Computed values

## hexagonal TaN (P-62m, no. 189), B at an interstitial site, competing low-energy geometry, B_N plus the kicked-out N in an off-lattice position, B coordination: 5 Ta + 1 N, d(B–nearest ideal N site) = 0.06 Å
RPBE on rescaled r²SCAN geometries results
remark: not checked against measurements
relative energy above the r2SCAN lowest-energy site, where B has 1 N nearest neighbors and host N atoms are relaxed off their lattice sites, no ZPE: 0.04 eV

## HfZrO4 (Pc, no. 7), Si-W pair (Si_{Hf}–W_{Hf}), polar orthorhombic phase, alternating Hf/Zr (001) layers, charge state +1, S = 1/2, approximately C1 symmetry
hybrid DFT (HSE06) results
total hafnium spin population: 0.01 electrons
total oxygen spin population: 0.20 electrons
total silicon spin population: 0.00 electrons
total tungsten spin population: 0.75 electrons
total zirconium spin population: 0.03 electrons

## O vacancy near the HfO2/SiO2/Si0.75Ge0.25(001) interface (Si0.75Ge0.25 strained to Si), 2.6 Å into the amorphous SiO2 from interface 1, the upper (001) face of Si0.75Ge0.25 against SiO2, total charge 0, reaction: among the atoms of Si-Si + HF, a step that breaks F-H and forms Hf-O, O-Hf, Si-H and Si-F
r²SCAN + harmonic transition-state theory results
remark: one path at one site in one model; a more direct path may be much lower; only H's modes are counted; no tunnelling; not checked against measurements
deuterium kinetic isotope effect (k_H/k_D) for the backward reaction at 125 °C: 2.9
deuterium kinetic isotope effect (k_H/k_D) for the backward reaction at 400 °C: 2.0

## initially bare GaAs(110), after adsorbing 26.6 O per nm², 1.35 nm² cell
r²SCAN+rVV10 results
remark: a rebuilt layer, which a real surface needn't reach
average Bader charge, before surface modification, on surface Ga atoms that receive 1 added O: 0.73 e
avg. Bader partial charge, surface Ga carrying 1 added O, after modification: 1.03 e
average initial length of the Ga–As back bonds left unbroken by the modification, for surface Ga atoms that bond to 1 added O: 2.458 angstrom
avg. Ga-As back bond length, modified surface, intact bonds, surface Ga with 1 added O: 2.471 angstrom

## amorphous gallium zinc oxide with an atomic Ga:Zn ratio of 1:1, Ga atom (bonded to 4 O at 1.86 to 1.89 Å), pristine, quenched model 5
r²SCAN with semicore states results
remark: such values missed their lab check; a learned potential made the glass; the sign means little, as η is near 1
⁷¹Ga quadrupolar coupling constant C_Q: 14.1 MHz

## Al(N(CH3)2)2(Cp)(a) → Al(N(CH3)2)2(a) + Cp(a) on aluminum-terminated NiAl(100)
RPBE//rev-vdW-DF2 results
remark: this method puts whole depositions too far uphill; an adsorbate's ring lies on the surface, and has nearly left its metal
reaction energy with each species adsorbed separately: -0.73 eV

## the reaction CH3CH2OH* → CH3CH2O* + H* on Ru(0001) precovered with 9.8 O per nm², 1.02 nm² cell
RPBE//rev-vdW-DF2 results
remark: not checked against measurements
reaction energy with each species adsorbed separately: 0.57 eV

## CoF2(110), reaction Co* + 2 F* + HCl(g) → Co vacancy + CoFCl(g) + HF(g) at a top Co atom (originally bonded to 5 F), cell area 1.25 nm²
HSE06-D3(BJ)//r²SCAN+rVV10 results
remark: r2SCAN+rVV10 missed its lab check on which materials etch
energy change of the overall reaction per etched atom: 3.67 eV